First-principles data

Bi4CdGa4S in R3m; MACE-MPA-0 (machine-learned potential); lowest optical phonon frequency at Γ (imaginary shown as negative) 22.14 1/cm
HgMgPb2Te4 in P2/m; PBEsol; lowest optical phonon frequency at Γ (imaginary shown as negative) 18.71 1/cm